DFT results

compound  space group  case  functional  calculated Eg [eV]  lab value
InKS2  R-3m  (11-20) face, 3.9 Å thick film  HSE06@PBE  3.57  -
C  Fd-3m  (110) surface, 18.9 Å film, hydrogen-capped  DFT-r2SCAN  2.38  bulk C (diamond, Fd-3m): band gap = 5.48 eV (CVD)
chalcopyrite SnMgAs2  -  -  DFT (LDA)  0.45  -
fluorite CaF2  -  (110) face, 9.4 Å thick film  DFT-PBEsol  5.77  bulk CaF2 (Fm-3m): band gap = 12.6 eV
LuYB4C4  P4/m  -  DFT (LDA)  0.00  -
CrB-type CaSi  -  (001) face, 9.7 Å thick film  DFT (LDA)  0.00  -
NiMgK2F6  P4/mmm  -  r²SCAN0  7.89  -
CdSiCS  P3m1  -  AM05  0.52  -